[LAK] Co₄Ga₂MgNb (space group P4/mmm, no. 123) (remark: doubtful: it includes the strain energy of another functional's geometry): formation enthalpy = -0.07 eV/atom
[r2SCAN+D3(BJ)] C₂F₆S₂Se₆Zn (space group R3̄, no. 148), at 8 gigapascals: unit-cell parameter a = 5.879 Å, c-axis length = 26.37 Å, density ρ = 4.678 g/cm3, mean distance to the closest neighbouring atom = 1.872 Å, d_min(S–first shell) = 1.810 Å, longest S–neighbour distance in the first coordination sphere = 1.810 Å
[DFT-PBEsol] MgIr2N6 (space group Cmmm): DOS near EF (about ±0.4 eV) = 0.583 states/eV per atom
[DFT (LDA)] CdO₂Sn (space group Pmm2, no. 25): theoretical energy gap = 0.48 eV
[optB88-vdW] C₉H₁₀As₂ (space group P2₁, no. 4) (remark: doubtful: it includes the strain energy of another functional's geometry): formation enthalpy = 0.15 eV/atom
[DFT-HSE06] FeKO₃ (space group R3̄, no. 148): theoretical minimum direct energy gap = 2.437 eV, maximum spin magnetic moment on a single atom = 2.882 μ_B
[DFT-HSE06] stannite CdCu₂GeTe₄, uniaxial [001] strain of +2%, laterally clamped: theoretical minimum direct energy gap = 0.611 eV
[rev-vdW-DF2] PAt3 (space group R-3): C13 = 5.78 GPa, C33 = 20.86 GPa, C44 = 8.40 GPa, ν_VRH = 0.201
[DFT-PBEsol] AgAlCdTe₃ (space group Cm, no. 8), (001) in-plane biaxial strain of +1.6%, no out-of-plane cell relaxation: E(ε) − E(0) = 4.720 meV per atom, mean biaxial stress (tension positive) = 1.528 GPa
[LDA+U] CuInS₄Sb (space group Imma, no. 74): DOS near EF (about ±0.4 eV) = 0.282 states/eV per atom
[DFT-PBEsol] YTa7O19 (space group P-6c2), +1.5% biaxial strain in the (0001) plane, other dimensions held (remark: without LO-TO splitting): top zone-centre optical mode = 959 cm^-1
[DFT-PBEsol] CdPb₃Te₄ (space group R3̄m, no. 166): formation enthalpy = -0.34 eV/atom